the reaction Rh(hfac)* → Rh(CF3C(O)CC(CF3)O)* + H* on Rh(100), hfac: hexafluoroacetylacetonate by harmonic transition-state theory on r2SCAN+rVV10//rev-vdW-DF2 (remark: the same calculation in rev-vdW-DF2 missed its lab check on barriers; a bond is so stretched that an adsorbate may be little more than its pieces; a ligand is bound by another atom than usual; the barrier may be far too high, as the path may not begin at the reactant's lowest pose) → common logarithm of the rate constant of the back reaction in s⁻¹ per site, at 300 °C and unit coverages 2.9
the reaction SiH3N(C(CH3)(NCH3))(CH3)* → Me-amd* + SiH3* on Ni/Si-terminated NiSi(010) (axes b < a < c), Me-amd: N,N'-dimethylacetamidinate by harmonic transition-state theory on rev-vdW-DF2 (remark: this method missed its lab check on barriers; a pose with a barely broken bond is lower; it probably has a faster way to split) → common logarithm of the rate constant of the back reaction in s⁻¹ per site, at 300 °C and unit coverages 1.3